{"formula": "C30H28O4S4", "sg": "P-1, no. 2", "xc": "r2SCAN+rVV10", "splitting of the top two valence bands [eV]": 0.00}
{"formula": "Ag2F4Pd", "sg": "P21/c, no. 14", "xc": "r2SCAN", "EFG tensor eigenvalue Vzz for Ag [×10²¹ V/m²]": 3.34, "silver electric field gradient (EFG) asymmetry parameter": 0.94}